Computed values

Mg3Y3AgCuZn [P3] by r²SCAN -> lattice constant a 7.543 Å, lattice constant c 4.112 Å
(010)-oriented monoclinic FeSc$_4$Te surface [C2/c], 12.1 Å film by r²SCAN -> work function 3.19 eV
(110)-oriented cubic GaZnRhIr surface [F$\bar{4}$3m], 8.5 Å film by HSE12 -> work function 4.77 eV
trigonal PtSrPoO$_6$ [P312], neutral native Po interstitial (Po$_{\mathrm{i}}$), 27-atom cell, from the pure elements by SCAN (remark: doubtful: it includes the strain energy of another functional's geometry) -> defect formation energy 2.32 eV
(11$\bar{2}$0)-oriented rhombohedral GaIn$_3$P$_2$Sb$_2$ surface [R3m], 10.8 Å film by vdW-DF2 (remark: doubtful: it includes the strain energy of another functional's geometry) -> surface energy 0.40 J/m²
(100)-oriented tetragonal Cu$_3$SbTe$_4$ surface [I$\bar{4}$2m], 9.0 Å film by HSE06 (remark: doubtful: it includes the strain energy of another functional's geometry) -> surface energy 0.47 J/m²
(110)-oriented tetragonal Zn$_5$CuAg$_4$ surface [P4/mmm], 4.2 Å film by HISS (remark: doubtful) -> density of states within about 0.2 eV of the Fermi level 0.249 states/eV per atom
(100)-oriented tetragonal CoIrCaSi$_2$ surface [I$\bar{4}$m2], 4.0 Å film by PBEsol -> net moment 0.10 μB per atom